Al2F10FeMn in C2/m; DFT-PBE; volume: 12.5 Å^3/atom